ordered Sn0.0625Ge0.0625Si0.875 in No. 8, point defect Va_Si^× (site 5 of 10), 32-atom supercell, referenced to the pure elements; GGA-PBEsol; energy of formation: 1.9 eV
TaTi3C4 in No. 12; DFT-LDA; DOS near E_F (about ±0.4 eV): 0.234 states/eV per atom
MgCdSSe in No. 156; PET-OMat-S (machine-learned potential); formation energy per atom: -1.0 eV atom⁻¹
TiSn3Se8 in No. 164, point defect Bi_Sn (site 2 of 2), site fraction 1/9; GGA-PBE (remark: doubtful: it includes the strain energy of another functional's geometry); energy of substitution: 0.8 eV
hexagonal close-packed Li(0001), 7.6 Å thin film; DFT-LDA (remark: doubtful: it includes the strain energy of another functional's geometry); surface energy per unit area: 0.6 J m⁻²
Al3N2P in No. 44, point defect Va_P^×, 30-atom supercell, referenced to the pure elements; PET-OMat-S (machine-learned potential); energy of formation: 2.1 eV
Y4Bi3Sb in Pm-3m; GGA-PBE; cell volume per atom: 31 Å^3/atom
LaIrSi3 in I4mm, neutral Ir vacancy, 45-atom cell; r2SCAN+D3(BJ); DOS near E_F (about ±0.4 eV): 0.305 states/eV per atom
W2S3Se in Cm, sheet, 3 layers; HSE06@PBE; theoretical energy band gap: 1.2 eV
Na8SeS3 in Pm-3m; GGA-PBEsol; ε(0): 7
YTaO4(001) in No. 4, 16.1 Å thin film; GGA-PBE; nearest-neighbor distance averaged over all atoms: 2.033 Å; geometric slab thickness excluding atomic radii: 15.08 Å; minimum distance between any two atoms: 1.950 Å
CoPtNi in P4/nmm; EAM (force field) (remark: without LO-TO splitting); maximum zone-center phonon frequency (no LO-TO splitting): 283 1/cm
MoPt2, (001)-oriented slab, ca. 12 Å thick, outermost platinum exchanged for palladium; GGA-PBE; theoretical energy band gap: 0.0 eV
KBiS2, (11-20)-oriented slab, with a thickness of about 10 Å; GGA-PBEsol; theoretical lowest direct bandgap: 1.164 eV
Ga4AlP5 in Imm2, (100) surface, 3.9 Å film; HSE06@PBE; theoretical energy band gap: 2.7 eV
Ni3Zn2O8 in No. 186, point defect P_O (next to 3 Ni), site fraction 1/16; HSE (remark: doubtful: the moment doesn't fit the electron count, so bands are partly filled on this k-mesh); theoretical largest energy gap near the Fermi level: 1.027 eV; theoretical HOMO-LUMO gap: 0.000 eV; net spin magnetization integrated over the cell: 6 Bohr magnetons; maximum site-projected spin moment: 0.929 Bohr magnetons
In3AsSb2(11-20) in No. 164, 8.2 Å thin film; GGA-PBEsol; nearest-neighbor distance averaged over all atoms: 2.816 Å; geometric slab thickness excluding atomic radii: 7.311 Å; minimum distance between any two atoms: 2.725 Å
ordered LiI0.75Cl0.25 in No. 221; PET-OMAD-S (machine-learned potential); cell volume per atom: 24 Å^3/atom
cuprite (Cu2O), point defect O_i^×, 24-site supercell; PBE+U; theoretical HOMO-LUMO gap: 0.000 eV
CuPt-ordered In2AsSb in R3m, Sn substituting for In (next to 3 As and 1 Sb), 1 in 14; SevenNet-0 (machine-learned potential); energy of substitution: 0.4 eV
HfZrCN(11-20) in No. 160, 6.5 Å thin film; GGA-PBEsol; WF: 3.4 eV
VOBr in No. 59, 2D sheet, number of layers: 2; DFT-LDA; DOS near E_F (about ±0.2 eV): 0.825 states/eV per atom; electron spin polarization in an energy window around E_F: 100 %; maximum site-projected spin moment: 2.112 Bohr magnetons
HfWN2 in P-3m1, (10-10) surface, 5.0 Å film; GGA-PBE; WF: 3.7 eV
WC-type MoP(11-20), 9.6 Å thin film; GGA-PBE; WF: 4.4 eV
ferroelectric LiNbO3(11-20) in No. 161, 10.3 Å thin film; GGA-PBEsol; E_vac − E_CBM: 3.9 eV; vs experiment: LiNbO3 (R3c): electron affinity = 1.5 eV
Ca3Ag3P2As in No. 189; PET-OMAD-S+D3(BJ) (machine-learned potential); cell volume per atom: 19 Å^3/atom
ordered WS0.5Se1.5 in No. 31, point defect S_W^× (next to 6 Se), 24-site supercell; r2SCAN+D3(BJ); mean outward displacement of first-shell atoms from the defect site: 0.039 Å; maximum displacement of a host atom from its unrelaxed position: 0.172 Å
WVSe2Te2 in No. 187, point defect Se_i^×, 24-atom supercell, referenced to the pure elements; r²SCAN (remark: doubtful: it includes the strain energy of another functional's geometry); energy of formation: 2.1 eV
InAl2P3 in Imm2, (010) surface, 5.9 Å film; GGA-PBE; VBM depth below vacuum: 5.5 eV
HfSiO4 in No. 65, point defect O_i^×, 24-site supercell; GGA-PBEsol; maximum displacement of a host atom from its unrelaxed position: 0.264 Å
ScAlSe3 in No. 156; rSCAN; electron band mass: 0.59 m₀
ordered GeSe0.75Te0.25 in No. 36, 2D sheet, 1-layer; rev-vdW-DF2; formation energy per atom: -0.1 eV atom⁻¹